{"formula": "amorphous In-Ga oxide (In:Ga = 1:1)", "case": "Ga atom (neighbours O at 1.81, 1.85 and 1.94 Å; nearest metal Ga at 2.97 Å; 1.79 Å from the defect) with the most spin in its sphere at an O vacancy holding two H (charge +1; as H2; the missing O was bonded to 1 In and 2 Ga; nearest metals Ga at 1.8 Å, In at 2.1 Å, Ga at 3.0 Å, Ga at 3.0 Å and Ga at 3.2 Å)", "xc": "r²SCAN", "remark": "a learned potential made the glass; it may ionize in a larger cell; this form is never the stable one in HSE06", "net s spin on the atom (in its PAW sphere) [electrons]": 0.095, "net p spin on the atom (in its PAW sphere) [electrons]": 0.088, "net d spin on the atom (in its PAW sphere) [electrons]": 0.004}